* gallium monophosphide: LDA polycrystalline shear modulus in the Voigt-Reuss-Hill approximation 55.82 GPa, VRH Young's modulus 138.7 GPa, elastic stiffness coefficient c<sub>11</sub> 141.9 GPa, elastic stiffness coefficient c<sub>12</sub> 63.61 GPa, elastic stiffness coefficient c<sub>44</sub> 70.83 GPa [experiment: shear modulus = 56.5 GPa, Young's modulus = 140 GPa, C11 = 142 GPa (cubic, single crystal, 298 K), C12 = 62 GPa (cubic), C44 = 70.5 GPa (cubic, single crystal)]
* Au-Ag-In compound AuAg<sub>2</sub>In<sub>2</sub> [Aea2, no. 41], 2 GPa: r²SCAN (remark: doubtful) density of states within about 0.2 eV of the Fermi energy 0.361 states/eV per atom
* Au-Cu-Sn compound AuCuSn<sub>2</sub> [Pmma, no. 51], sheared by +3% between the [100] and [001] axes: LDA density of states within about 0.2 eV of the Fermi energy 0.342 states/eV per atom, total energy per atom referenced to zero strain 2.397 meV atom⁻¹, τ 1.266 GPa
* magnesium monoxide: r²SCAN Poisson's ratio (Voigt–Reuss–Hill average) 0.182, speed of sound (longitudinal, polycrystalline) 9.901 km/s, transverse sound velocity v<sub>t</sub> of the polycrystalline aggregate 6.173 km/s, Debye temperature from elastic constants 965.4 K [experiment: Poisson's ratio = 0.18 (298 K), longitudinal speed of sound = 9.32 km/s (293 K), transverse speed of sound = 6.014 km/s (rock salt, 300 K, Hill average of single-crystal constants, ultrasonic pulse), Debye temperature = 950 K (calorimetric, from low-temperature heat capacity)]
* SiSn [Pmma, no. 51]: LAK mean atomic volume 28.1 Å3/atom
* Sn3Ge3Si2 [P3m1], -1% biaxial strain in the (11-20) plane: GGA-PBEsol lattice constant a 4.165 Å, c 13.66 Å, theoretical density 5.056 g/cm3, mean nearest-neighbour distance 2.517 Å, minimum distance from Si to its nearest neighbors 2.360 Å, longest Si–X distance (X = first-shell neighbor) 2.573 Å
* zinc aluminum zirconium nitride (ZnAl<sub>2</sub>ZrN<sub>4</sub>) [Pm, no. 6]: PET-OMat-S (machine-learned potential) mean atomic volume 12.3 Å3/atom
* Ga2B2N3Sb [Amm2]: rSCAN (remark: doubtful) density of states within about 0.2 eV of the Fermi energy 0.063 states/eV per atom
* magnesium scandium sulfide [Fd-3m, no. 227], -1.5% biaxial strain parallel to (001): PET-OMat-S (machine-learned potential) total energy per atom referenced to zero strain 2.319 meV atom⁻¹, direction-averaged in-plane stress σ<sub>ip</sub> (positive for tension) -1.121 GPa
* W-Ti compound W<sub>2</sub>Ti [Fmmm, no. 69]: MS2 density of states within about 0.2 eV of the Fermi energy 0.973 states/eV per atom, mean carrier speed at the Fermi energy 4.529 10⁵ m/s
* ruthenium cobalt platinum silicide (RuCoPtSi<sub>6</sub>) [Imm2, no. 44], -0.75% biaxial strain parallel to (100): GGA-PBE longest Co–X distance (X = first-shell neighbor) 2.315 Å, ε<sub>⊥</sub> (normal to the (100) plane) 0.741 %
* m-Ni<sub>4</sub>B<sub>3</sub>, -1% biaxial strain parallel to (100): GGA-PBE longest B–X distance (X = first-shell neighbor) 2.143 Å, ε<sub>⊥</sub> (normal to the (100) plane) 0.753 %
* PtNiGeSi [Pmn2<sub>1</sub>, no. 31]: GGA-PBEsol lattice constant a 3.509 Å, unit-cell parameter b 5.509 Å, c 5.830 Å, theoretical density 10.45 g/cm3, mean nearest-neighbour distance 2.399 Å, minimum distance from Ni to its nearest neighbors 2.370 Å
* CuAu-ordered CuInS2 [P-4m2], +1% uniaxial strain along [100]: GGA-PBEsol minimum optical phonon frequency ω<sub>min</sub> at the Γ point (imaginary modes negative) 62.78 cm^-1
* Zr<sub>3</sub>Si<sub>3</sub>N<sub>8</sub> [R3, no. 146], +1% [0001] uniaxial strain: GGA-PBE mean atomic volume 12.1 Å3/atom
* Cr2HfZrN4 [P2/m]: WC net magnetic moment μ 0.51 μ_B/atom